Calculated properties

When the reaction Cu* + Cl* + CO(g) → Cu vacancy + CuCl(CO)(g) at a top Cu atom (originally bonded to 3 Cl) on CuCl(110) facet (periodic surface cell, 1.60 nm² in area) is calculated with HSE06-D3(BJ)//r2SCAN+rVV10 (remark: not checked against measurements; the whole slab distorted, so it may not be the real surface), the overall ΔE per removed atom is 1.09 eV.